crystal & space group & system & theory & remark & result & observed \\
\hline
WMoS4 & Pmma & neutral Cu interstitial, 24-atom cell, from the pure elements & r2SCAN+D3(BJ) & - & defect formation energy 1.53 eV & - \\
trigonal ZnCd2S2Se & #156 & (11-20)-oriented surface, 6.2 Å film & PBE0@PBE & - & calculated band gap 3.38 eV & - \\
Ni4HfAs2 & - & (001) slab, about 8 Å thick (on the ordered crystal's own axes) & DFT-HSE06 & doubtful: this k-mesh is coarse for a metal & work function 4.71 eV & - \\
rhombohedral GaS & #160 & nanosheet, 1 layer & PBE+D3(BJ) & - & ionization potential 6.26 eV & GaS (P63/mmc): ionisation energy 6.5 eV \\